PBEsol+DMFT run on CoNiCu [I4mm, tetragonal] finished: largest screened d-shell local moment in the paramagnetic phase = 1.172 Bohr magnetons, maximum short-time (τ = 0) d-shell moment = 1.701 Bohr magnetons, QP mass enhancement = 2.838
PBEsol+DMFT run on MnFePtNi5 [Amm2, orthorhombic], in the MnFeCoNi5 lattice finished: largest screened d-shell local moment in the paramagnetic phase = 3.428 Bohr magnetons, maximum short-time (τ = 0) d-shell moment = 3.615 Bohr magnetons
PBEsol+DMFT run on Co5Al4 [I4/mmm], -4.5% biaxial strain in the (001) plane finished: largest screened d-shell local moment in the paramagnetic phase = 0.393 Bohr magnetons, maximum short-time (τ = 0) d-shell moment = 1.416 Bohr magnetons, QP mass enhancement = 1.692
PBEsol+DMFT run on LaRuC2 [Cmcm] finished: largest screened d-shell local moment in the paramagnetic phase = 0.114 Bohr magnetons, maximum short-time (τ = 0) d-shell moment = 1.509 Bohr magnetons, QP mass enhancement = 1.082
PBEsol+DMFT run on Ni9InSn2 [P4/mmm, tetragonal] finished: largest screened d-shell local moment in the paramagnetic phase = 0.173 Bohr magnetons, maximum short-time (τ = 0) d-shell moment = 1.001 Bohr magnetons, QP mass enhancement = 1.670
PBEsol+DMFT run on HfV2SiC4 [P3m1, trigonal] finished: largest screened d-shell local moment in the paramagnetic phase = 0.307 Bohr magnetons, maximum short-time (τ = 0) d-shell moment = 1.732 Bohr magnetons, QP mass enhancement = 1.229
PBEsol+DMFT run on Cr3Ir [Pm-3m, cubic] finished: largest screened d-shell local moment in the paramagnetic phase = 0.422 Bohr magnetons, maximum short-time (τ = 0) d-shell moment = 2.082 Bohr magnetons, QP mass enhancement = 1.410
PBEsol+DMFT run on CsCl-type MnPd, -2% equibiaxial strain in (111) (remark: not the ground state) finished: largest screened d-shell local moment in the paramagnetic phase = 3.898 Bohr magnetons, maximum short-time (τ = 0) d-shell moment = 3.984 Bohr magnetons
PBEsol+DMFT run on Fe5Co3 [I4/mmm, tetragonal] finished: largest screened d-shell local moment in the paramagnetic phase = 2.266 Bohr magnetons, maximum short-time (τ = 0) d-shell moment = 2.593 Bohr magnetons
PBEsol+DMFT run on Fe4CoBi4 [I4/m] finished: largest screened d-shell local moment in the paramagnetic phase = 1.982 Bohr magnetons, maximum short-time (τ = 0) d-shell moment = 2.440 Bohr magnetons, QP mass enhancement = 4.108
PBEsol+DMFT run on Pd3TeSe5 [R3, rhombohedral] finished: largest screened d-shell local moment in the paramagnetic phase = 0.028 Bohr magnetons, maximum short-time (τ = 0) d-shell moment = 0.926 Bohr magnetons, QP mass enhancement = 1.033
PBEsol+DMFT run on HfV2C2 [R-3m] finished: largest screened d-shell local moment in the paramagnetic phase = 0.116 Bohr magnetons, maximum short-time (τ = 0) d-shell moment = 1.756 Bohr magnetons, QP mass enhancement = 1.198
PBEsol+DMFT run on A15 Mo3Sn [Pm-3n, cubic] finished: largest screened d-shell local moment in the paramagnetic phase = 0.089 Bohr magnetons, maximum short-time (τ = 0) d-shell moment = 1.768 Bohr magnetons, QP mass enhancement = 1.119
PBEsol+DMFT run on ZrCoSn [P-62m, hexagonal] finished: largest screened d-shell local moment in the paramagnetic phase = 0.217 Bohr magnetons, maximum short-time (τ = 0) d-shell moment = 1.448 Bohr magnetons, QP mass enhancement = 1.335
PBEsol+DMFT run on Ti2Cu3 [P4/nmm, tetragonal], under +2.25% shear between [100] and [001] finished: largest screened d-shell local moment in the paramagnetic phase = 0.360 Bohr magnetons, maximum short-time (τ = 0) d-shell moment = 1.695 Bohr magnetons, QP mass enhancement = 1.384
PBEsol+DMFT run on MnNi2Al4 [R-3m, rhombohedral] finished: largest screened d-shell local moment in the paramagnetic phase = 1.834 Bohr magnetons, maximum short-time (τ = 0) d-shell moment = 2.485 Bohr magnetons, QP mass enhancement = 3.005
PBEsol+DMFT run on BaLaTi2O6 [P4/mmm, tetragonal], under 20 GPa finished: largest screened d-shell local moment in the paramagnetic phase = 0.151 Bohr magnetons, maximum short-time (τ = 0) d-shell moment = 1.261 Bohr magnetons, QP mass enhancement = 1.313
PBEsol+DMFT run on MgNi5Sn [P4/mmm] finished: largest screened d-shell local moment in the paramagnetic phase = 0.180 Bohr magnetons, maximum short-time (τ = 0) d-shell moment = 0.966 Bohr magnetons, QP mass enhancement = 1.700
PBEsol+DMFT run on VW [Pm-3m] finished: largest screened d-shell local moment in the paramagnetic phase = 0.140 Bohr magnetons, maximum short-time (τ = 0) d-shell moment = 1.779 Bohr magnetons, QP mass enhancement = 1.116
PBEsol+DMFT run on Nb3B4 [Immm, orthorhombic] finished: largest screened d-shell local moment in the paramagnetic phase = 0.056 Bohr magnetons, maximum short-time (τ = 0) d-shell moment = 1.683 Bohr magnetons, QP mass enhancement = 1.065
PBEsol+DMFT run on L12 TiPt3 [Pm-3m] finished: largest screened d-shell local moment in the paramagnetic phase = 0.105 Bohr magnetons, maximum short-time (τ = 0) d-shell moment = 1.554 Bohr magnetons, QP mass enhancement = 1.077
PBEsol+DMFT run on Ba3ScFe2O9 [P-3m1, trigonal] finished: largest screened d-shell local moment in the paramagnetic phase = 3.427 Bohr magnetons, maximum short-time (τ = 0) d-shell moment = 3.632 Bohr magnetons
PBEsol+DMFT run on Hf2Pt2Co2ZnGa [P-4m2, tetragonal] finished: largest screened d-shell local moment in the paramagnetic phase = 0.919 Bohr magnetons, maximum short-time (τ = 0) d-shell moment = 1.564 Bohr magnetons, QP mass enhancement = 2.798
PBEsol+DMFT run on V2Al5Fe [Cmmm, orthorhombic] finished: largest screened d-shell local moment in the paramagnetic phase = 2.175 Bohr magnetons, maximum short-time (τ = 0) d-shell moment = 2.495 Bohr magnetons